Simulation summary

## a-HfO2 with a crystalline TiZrN2 overlayer, with 2 interfacial O atoms per nm²
r²SCAN results
remark: a learned potential made the glass
work function of the parted electrode: 4.689 eV
unrelaxed work of separation: 3.889 J/m²

## ZrAg/β-Ga2O3 (100) interface
r²SCAN results
interface energy: -2.29 J/m²

## RbCaF3 (110) with a NaO (10-10) overlayer
r²SCAN+rVV10 with HSE06 band edges results
valence offset (film less substrate): 3.36 eV
conduction offset (film less substrate): -1.38 eV

## Ni (111)–Ta2O5 (100) interface
r²SCAN+rVV10 results
remark: this method failed a lab check: a work of adhesion's change between two substrates
work of separation: 1.32 J/m²
work of adhesion (at most twice the metal's surface energy): 1.32 J/m²
contact angle: 118 degrees

## Mo2N (001) on a ScAl3 (100) substrate
r²SCAN+rVV10 results
work of separation: 3.47 J/m²
shortest distance across: 2.20 Å
contact potential: 0.08 eV

## Pm-3m YPd3(100) on I-43m Ca4Al6O13(100)
r²SCAN+rVV10 results
remark: this method failed a lab check: work of separation
work of separation: 1.45 J/m²

## Ru2B3 (10-10) on a CdGeAs2 (101) substrate
r²SCAN+rVV10 results
remark: this method failed a lab check: work of separation
work of separation: 1.69 J/m²

## Fm-3m TaN(100) on Im-3m Mo(100)
r²SCAN+rVV10 results
work of separation: 6.01 J/m²
shortest distance across: 2.12 Å
contact potential: -0.75 eV

## crystalline NbPd on amorphous ZrO2 with 2 O/nm² between them
r²SCAN with HSE06 band edges results
remark: a learned potential made the glass; doubtful
hole barrier: 3.793 eV

## AlP (100) with a GaP (100) overlayer, coincidence cell 2
HSE results
remark: this method missed its lab check
conduction offset (film less substrate): 0.55 eV

## CaZn2As2 (0001) on a rhombohedral Al2O3 (0001) substrate
r²SCAN+rVV10 results
work of separation: 1.06 J/m²
shortest distance across: 2.05 Å
interface dipole: 0.29 eV

## La3S4/Cd2SeTe (001) interface
r²SCAN results
interface energy: -0.18 J/m²

## FeGe/Si (111) interface
r²SCAN with HSE06 band edges results
electron barrier: 0.46 eV
hole barrier: 0.66 eV

## a-SiO2 with a PbRu overlayer
r²SCAN results
remark: a learned potential made the glass
effective work function: 4.069 eV
work function of the parted electrode: 3.951 eV
unrelaxed work of separation: 0.082 J/m²

## a-HfO2 with a crystalline MoTiN2 overlayer, with 2 interfacial O atoms per nm²
r²SCAN with HSE06 band edges results
remark: a learned potential made the glass; doubtful
hole barrier: 3.514 eV

## TbNiSb (110) with a SiC (110) (F-43m) overlayer
r²SCAN+rVV10 with HSE06 band edges results
remark: 4f levels left out
valence offset (film less substrate): -1.65 eV
conduction offset (film less substrate): 0.12 eV

## junction between PbTiO3 and YScO3, coherently strained to (001)-oriented YScO3
a dielectric-dependent hybrid with spin–orbit coupling results
remark: this method failed a lab check: barrier for electrons
electron barrier from the first layer into the second: 3.162 eV

## R-3m As(0001) on Pm-3m SrTiO3(100)
r²SCAN+rVV10 results
remark: this method failed a lab check: work of separation
work of separation: 0.40 J/m²

## F-43m ZnTe(110) on Pbca PdSe2(001)
r²SCAN+rVV10 with HSE06 band edges results
valence offset (film less substrate): -0.42 eV

## MgGa2 on AlGaN2(10-10)
r²SCAN results
interface energy: 1.02 J/m²

## Hf (10-11)/Pr2O2Te (103)
r²SCAN+rVV10 with HSE06 band edges results
remark: this method failed a lab check: a barrier's change between two metals on one substrate; 4f levels left out
electron barrier: 0.28 eV
hole barrier: 1.97 eV

## InGaSb2 (001) [zincblende (100)] with a SrH2 (001) overlayer
r²SCAN+rVV10 with HSE06 band edges results
valence offset (film less substrate): -2.80 eV
conduction offset (film less substrate): 1.30 eV

## amorphous SiO2/largely crystalline HfO2 with a mixed oxide layer of 75% Yb and 25% Ta
r²SCAN with HSE06's opening results
remark: a learned potential made the glass; 4f levels left out
calculated slab gap: 4.856 eV

## a-SiO2 with a Fe3W overlayer
r²SCAN with HSE06 band edges results
remark: a learned potential made the glass; doubtful
hole barrier: 4.971 eV